Simulation summary

Formula	Symmetry	Functional	Total magnetic moment per atom [μ_B/atom]
Sr2RuNbO6	Fm-3m	OFR2	0.10